ClNa, (110)-oriented surface, d_slab = 15.8 Å; revPBE; valence band maximum below the vacuum level: 6.15 eV [measured: ClNa (Fm-3m): ionisation energy = 8.54 eV (photoelectric threshold)]
BCa₃N₃ (P4/mmm), (110)-oriented surface, d_slab = 10.0 Å; HSE06@PBE; valence band maximum below the vacuum level: 3.47 eV